DFT results

DFT (r2SCAN) predicts that Be<sub>5</sub>Pd (space group F-43m) has a palladium electric field gradient (V<sub>zz</sub>) of 0.00 ×10²¹ V/m². DFT (r2SCAN) gives Ga<sub>2</sub>Hf<sub>3</sub>Zn<sub>2</sub> (space group Immm) an unscreened Drude plasma energy of 4.52 eV, a smallest principal value of unscreened ħω_p of 2.91 eV, a first (lowest) plasmon energy of 16.76 eV, a solar-weighted absorptance of an optically thick sample of 47 %, a light transmittance τ<sub>v</sub> of a 10 nm layer of 31 % and a width of the hyperbolic frequency range of 0.00 eV.